DFT results

* CaSO4 [F-43m], at 1 GPa: PBEsol+D3 average electron effective mass 0.71 m₀
* trigonal CrNiTe2 [P-3m1], ε_[11-20] = +1.5%, uniaxial: SevenNet-0 (machine-learned potential) atomic volume 20.3 Å^3/atom
* tetragonal NbTaSi2 [P4/mmm], using the HfTaSi2 cell parameters: r2SCAN meta-GGA Debye temperature from elastic constants 373.5 K
* rhombohedral silver tantalate [R-3c], ε_[1-100] = +3%, uniaxial: HSE06@PBE computed electronic band gap 3.74 eV
* high quartz (silica), -1% (11-20) biaxial strain: r2SCAN meta-GGA lattice parameter a 5.038 Å, c lattice constant 5.489 Å, mass density 2.457 g/cm3, mean NN distance 1.605 Å, d_min(Si–first shell) 1.604 Å, longest Si bond length in the first coordination shell 1.607 Å [measured: unstrained SiO2 (β-quartz, P6222): a = 5.01, c = 5.47 Å (high-temperature phase), density 2.533 g/cm³]
* tetragonal KLaTi2O6 [P4/mmm]: r2SCAN meta-GGA (remark: without LO-TO splitting) ω_max(Γ) 746 cm-1
* Pb2SnTiO6 [Pmm2]: r²SCAN+rVV10 (remark: doubtful: it includes the strain energy of another functional's geometry) heat of formation -2.11 eV atom⁻¹
* SiGeS2Se2, sheet: MACE-MPA-0 (machine-learned potential) mean 2D Young's modulus 71.95 N/m
* hexagonal Zr2GeO3 [P-6m2]: DFT-LDA N(E) within ~0.2 eV of EF 0.487 states/eV per atom
* cubic RbNiF3 [Pm-3m]: PBE+U average electron effective mass 2.32 m₀
* monoclinic HfNbIr2O8 [C2/m]: DFT (PBE) lattice parameter a 9.372 Å, b-axis lattice constant 6.395 Å, c lattice constant 4.687 Å, mass density 9.267 g/cm3, mean NN distance 2.020 Å, β (conventional cell) 90.06 deg
* trigonal NaAsSeTe [P3m1]: AM05 computed electronic band gap 0.59 eV
* rhombohedral LiSr3SbO6 [R-3c]: r²SCAN+D3(BJ) polycrystalline shear modulus in the Voigt-Reuss-Hill approximation 55.18 GPa, E_Hill 140.3 GPa, elastic constant C11 191.5 GPa, elastic constant C12 78.79 GPa, elastic constant C13 47.55 GPa
* orthorhombic Co2Pt3PdNi2 [Pmm2], -3% (100) biaxial strain: DFT-LDA computed electronic band gap 0.00 eV
* monoclinic Ti4W3IrSi8 [Pm], ε_[010] = +2%, uniaxial: DFT (PBEsol) lattice parameter a 5.883 Å, b-axis lattice constant 4.045 Å, c lattice constant 9.554 Å, mass density 8.472 g/cm3, mean NN distance 2.484 Å, d_min(Ir–first shell) 2.499 Å
* tetragonal Ge5Sn [I-4m2], ε_[001] = +1.5%, uniaxial: GFN1-xTB (tight binding) atomic volume 25.6 Å^3/atom